First-principles data

At the r²SCAN level, GaAlZn₂Ag₂Te₆ in P1 (remark: without LO-TO splitting) shows a top optical phonon of 324 cm-1.
According to TM, FrAgCu2Se2 in C2/m (remark: doubtful) has a mean electron mass of 0.45 m_e.